HSE06 run on Bi2WO6 (space group Pca21) finished: HSE06 BTE lattice thermal conductivity κL in the best-conducting direction at 300 K = 2.44 W/(m K)
HSE06 run on Ag2ZnSiO4 (space group Pc), temperature: 300 finished: HSE06 BTE lattice thermal conductivity κL in the best-conducting direction at 300 K = 1.10 W/(m K), orientation-averaged phonon thermal conductivity at 300 K excluding phonon-isotope scattering (BTE with the HSE06 hybrid functional) = 1.01 W/(m K), relative contribution of four-phonon processes to the scattering of heat-carrying modes at 300 K, from the Boltzmann transport equation with HSE06 = 29.0 %, cutoff MFP giving half of the total lattice thermal conductivity at 300 K by the BTE with the HSE06 hybrid functional = 15.3 nm, lattice thermal conductivity κa at 300 K (Boltzmann transport, HSE06 hybrid functional) = 1.06 W/(m K), κ_lat along the b axis at 300 K from the phonon Boltzmann equation in HSE06 = 0.93 W/(m K)